Computed values

1. mercury iridium oxide (HgIr2O6) (#12): r2SCAN meta-GGA heat of formation -0.66 eV per atom